DFT results

We ran rigid-ion Morse (force field) on BaSrAl₄O₈ (space group P1) and found that its volume is 13.9 Å³ per atom.